DFT results

HfO2/SiO2 on Si0.75Ge0.25(001) strained to Si, mean line of the regular O atoms inside the amorphous SiO2 on the channel's lower face in a stack by PBEsol ΔSCF on HSE06 geometries (remark: one small model of the interface; the alloy is an ordered stand-in; includes this model's interface dipole) -> core-level O 1s binding energy (from the valence band maximum of Si0.75Ge0.25, calibrated to one measured line) 532.70 eV
GaN (0001) face bearing H$_2$O on one in four first-layer Ga atoms and OH on all the others, once it has adsorbed 1.9 HCl/nm², reaction HCl(g) → HCl(surface, split or whole), 1.05 nm² cell by r²SCAN+rVV10 (remark: not checked against measurements; a rebuilt layer, which a real surface needn't reach; the polar slab has an unscreened field; the starting surface has a lower form) -> mean reaction energy (from zero up to this coverage) -1.42 eV, mean reaction energy (from 1.0 per nm² up to this coverage) -1.37 eV